formula  space group  method  computed band gap [eV]
Bi2GeS5  P-1  r2SCAN+rVV10  1.74
MgHg₂As₂  P4₂/nmc  r2SCAN+rVV10  0.00